With hybrid DFT (HSE06), we obtain for an As atom occupying a Fe lattice site in iron monoboride (FeB) (space group #63) (1 in 12) a density of states within about 0.4 eV of the Fermi energy of 0.232 states/eV per atom, a spin polarization ratio near the Fermi energy of -31.11 %, a net magnetic moment of the simulation cell (spin only) of 30.19 Bohr magnetons and a largest local magnetic moment (spin contribution) of 3.002 Bohr magnetons.